DFT results

GeI4 on α-cristobalite SiO2(101) with 4.9 single silanols per nm² (0.61 intact molecules per nm²) was studied in r2SCAN+rVV10, where its deformation energy of the surface equals 0.13 eV, its deformation energy of the adsorbate equals 0.02 eV, its interaction energy of the deformed adsorbate and surface equals -0.82 eV, its nonlocal dispersion term of the adsorption energy equals -0.42 eV, its zero-point energy change on adsorption equals 0.01 eV and its highest harmonic wavenumber of the adsorbate equals 266 cm-1.